Si vacancy close to the SiO$_2$/4H-SiC interface, SiO$_2$ covering both polar faces of the 4H-SiC, 0.7 Å into the 4H-SiC from interface 1, the Si face, (0001), of 4H-SiC against SiO2, at a site bonded to 3 C + 1 O; TASK (remark: one site in one model; a metastable level in HSE06; the defect moves or rebonds away from this site; includes a wider rearrangement of the stack; not converged with the cell's size; the same calculation in HSE06 missed its lab check); thermodynamic transition level ε(+1/-2) relative to the 4H-SiC valence band maximum: 1.68 eV
carbon dangling bond (three silicon neighbors) with added fluorine near the interface between Al$_2$O$_3$ and the (0001) face of 4H-SiC, 1.0 Å into the 4H-SiC from its (000$\bar{1}$) carbon-face interface with Al$_2$O$_3$ (interface 2); HSE (remark: one site in one model; a lower structure may be missing; the passivant doesn't stay bonded at the defect; the defect moves or rebonds away from this site; this method missed its lab check); thermodynamic transition level ε(0/-1) relative to the 4H-SiC valence band maximum: 0.95 eV; thermodynamic transition level ε(-1/-2) relative to the 4H-SiC valence band maximum: 1.02 eV